Compound & Symmetry & Case & Theory & Remark & Surface energy [J/m²] \\
\hline
Mg2IrZn2 & C2/c & (001) surface, 13.2 Å film & rMS-RPBEl & doubtful: it includes the strain energy of another functional's geometry & 1.2 \\
(11-20) PtCu2 surface & P-3m1 & 6.7 Å film & HSE06 & doubtful: it includes the strain energy of another functional's geometry & 1.8 \\
(010) CsK2Br3 surface & Immm & 3.4 Å film & r²SCAN+D4 & - & 0.1 \\
Hf4C3N & P4/mmm & (110) surface, 6.9 Å film & PET-MAD-S 1.6 (machine-learned potential) & - & 1.8 \\